{"compound": "Pca2_1 Hf₀.₅Zr₀.₅O₂:(La,Ga) with 6.25% La and 6.25% Ga on the cation sublattice and 3.12% charge-compensating V_O on the O sublattice", "system": "cell and ions relaxed to zero stress, single Hf₁₄Zr₁₄La₂Ga₂O₆₂ SQS cell, single-domain state, 1 along the long axis, 3 along P measured from the fluorite phase", "method": "r2SCAN+rVV10", "remark": "not checked against measurements", "stiffness tensor element c44 [GPa]": 81, "stiffness tensor element c55 [GPa]": 74, "stiffness tensor element c66 [GPa]": 102}
{"compound": "NiAl", "space_group": "Pm3̄m, no. 221", "system": "step running along the [11̄0] direction on the (110) facet, unreconstructed monolayer-high step on vicinal (2 2 1̄) with 5.7 Å wide terraces, second most favorable edge termination in PBEsol at the midpoint of the chemical potential range, 7-fold Ni as its least coordinated atom, Al-deficient by 0.5 atoms per step repeat compared with bulk plus terraces", "method": "PBEsol", "remark": "the same calculation in r2SCAN+rVV10 missed its lab check", "E_step per period (μ halfway between the pure-element limits) [meV]": 937, "step energy per unit length at chemical potentials midway between the pure-element limits [meV/Å]": 231.4, "step formation energy per period in the Ni-rich limit (μ_Ni of pure Ni) [meV]": 597, "step formation energy per period in the Al-rich limit (μ_Al of pure Al) [meV]": 1276}
{"compound": "tetragonal (P42/nmc) HfO2", "system": "clamped to the polar phase's (011) plane at +3% biaxial strain, in its own lowest orientation", "method": "r2SCAN+rVV10", "remark": "this method missed its lab check; the tetragonal cell is distorted, and is tetragonal only on average", "direction-averaged clamped-strain static permittivity": 25.0, "static permittivity normal to the film at fixed strain, with its fourfold axis in the film's plane": 31.2, "lowest principal clamped static permittivity ε^S": 18.3, "intermediate principal low-frequency dielectric constant at constant strain, ionic plus electronic": 25.4, "maximum principal value of the clamped static dielectric tensor (constant strain)": 31.2}
{"compound": "a single Sb adatom on bare TiN(100)", "method": "rev-vdW-DF2", "remark": "the same calculation in r2SCAN+rVV10 missed its lab check on barriers; the program warned about an electronic state", "hopping diffusion barrier E_hop along the lowest-barrier direction [eV]": 0.884}
{"compound": "substitutional Co on Al sites at the Σ3 (112)[11̄0] STGB in CsCl-structured RuAl", "system": "areal solute density 2.29 atoms/nm²", "method": "LDA + Landauer transport", "remark": "the same calculation in r2SCAN missed its lab check on pure metals' clean boundaries; what a magnetic solute adds depends strongly on the functional; the functionals differ on the solute's moment; may not be converged; its magnetic state is unsure", "solute contribution to the specific grain boundary resistance [fΩ m²]": 0.474, "AR [fΩ m²]": 1.09, "average reflection probability R [%]": 59.9, "ballistic Landauer conductance per unit area [×10¹⁵ S/m²]": 0.5485}
{"compound": "rock salt ZnO with Cd on 8.33% of the cation sites", "system": "stress-free, one quasi-random Zn44Cd4O48 cell", "method": "r2SCAN+rVV10", "remark": "not checked against measurements", "cell parameter a [Å]": 4.295}
{"compound": "the reaction CH3CH(CH)NCHCNC(CH2)CH2* + O* → CH3CH(C)NCHCNC(CH2)CH2* + OH* on Ni(111)", "method": "optB88-vdW//rev-vdW-DF2", "remark": "not checked against measurements", "Δ_rE for separately adsorbed species [eV]": 0.06}
{"compound": "a shorted capacitor of wurtzite Al0.67Sc0.33N (0001) between Ti-ended TiN(111) electrodes", "system": "8 cation planes thick, ordered alloy with zigzag chains of the rarer cation, rock-salt TiN strained to fit the film, single domain, with 1/3 N added for each outermost cation at its top interface, polarized away from the top interface", "method": "PBEsol with a finer k-mesh on r2SCAN+rVV10 geometries", "remark": "not checked against measurements; the electrode is strained by up to 5.6%; an interface reacted; includes any change in the interface's reconstruction", "formation energy with respect to the stoichiometric interface and N₂ at 0 K, without corrections [eV per N added]": -1.06}